Simulation summary

1. bilayer of GaSe-type GaInS2 (S-In-Ga-S from the bottom) on GaSe-type GaInS2 (S-Ga-In-S from the bottom) in AbbA AccA stacking, atomic planes listed from the bottom, A/B/C for anions and a/b/c for cations: DFT-LDA (remark: not checked against measurements) energy referenced to the AbbA BaaB stacking configuration 57.41 meV per unit cell, spacing of the atomic planes bounding the van der Waals gap 3.581 Å
2. bilayer of GaSe-type GaInSe2 (Se-Ga-In-Se from the bottom) on GaSe-type GaInSe2 (Se-In-Ga-Se from the bottom) in AbbA CbbC stacking, atomic planes listed from the bottom, A/B/C for anions and a/b/c for cations: DFT-LDA (remark: not checked against measurements) energy referenced to the AbbA BaaB stacking configuration -8.98 meV per unit cell, spacing of the atomic planes bounding the van der Waals gap 2.907 Å, in-plane rigid-layer mode frequency 17.1 1/cm, interlayer breathing frequency ω$_{LB}$ in the rigid-layer model 23.7 1/cm
3. a bilayer of GaSe-type GaInTe2 (Te-Ga-In-Te from the bottom) on GaSe-type GaInTe2 (Te-In-Ga-Te from the bottom) in AbbA AccA stacking, sites lettered from the bottom, anions in capitals: DFT-LDA (remark: not checked against measurements) energy referenced to the AbbA BaaB stacking configuration 89.96 meV per unit cell, spacing of the atomic planes bounding the van der Waals gap 4.187 Å
4. antiparallel bilayer of GaSe-type AlTe with its upper layer shifted 1/6 of the cell's long diagonal from AbbA AccA stacking, sites lettered from the bottom, anions in capitals, AbbA BaaB is at 1/3: r²SCAN+rVV10 (remark: not checked against measurements) energy referenced to the AbbA BaaB stacking configuration 46.85 meV per unit cell, spacing of the atomic planes bounding the van der Waals gap 4.040 Å
5. bilayer of GaSe-type In2SeTe (Se-In-In-Te from the bottom) on GaSe-type In2SeTe (Te-In-In-Se from the bottom) in AbbA AccA stacking, atomic planes listed from the bottom, A/B/C for anions and a/b/c for cations: optB86b-vdW (remark: not checked against measurements; sensitive to the choice of valence shells) energy referenced to the AbbA BaaB stacking configuration 104.29 meV per unit cell, spacing of the atomic planes bounding the van der Waals gap 3.806 Å